Computed values

| compound | functional | theoretical electronic band gap [eV] |
|---|---|---|
| tetragonal perovskite PbTiO₃ | HSE06 hybrid DFT | 2.9 |